Crystal & Case & Theory & Remark & E_seg,min (from a bulk Rh substitutional site, negative if bound) [eV] \\
\hline
Ni at the Rh Σ11 (113) symmetric tilt GB with [1-10] tilt axis (fcc) & one segregated atom for every 0.84 nm² of boundary & r²SCAN & this method missed its lab check & -0.08 \\